First-principles data

| Crystal | Space group | Method | Remark | Mixing energy relative to PtB and AuB in the I4/mmm structure [meV/atom] |
|---|---|---|---|---|
| PtAuB2 | F222 | RPA@r²SCAN | doubtful: the cell and its end members may not have kept one structure | 71.56 |